First-principles data

crystal & system & method & remark & binding energy relative to separate adsorbed clusters of 2 and 2 atoms (positive if bound) [eV] \\
\hline
manganese cluster (n = 4) on a monolayer WS$_2$ support & lowest-energy geometry found, no chemical reaction with the support & DFT (PBEsol) & the same calculation in r2SCAN+rVV10 missed its lab check; rests on an intact structure that is metastable against reacting with the surface & 1.72 \\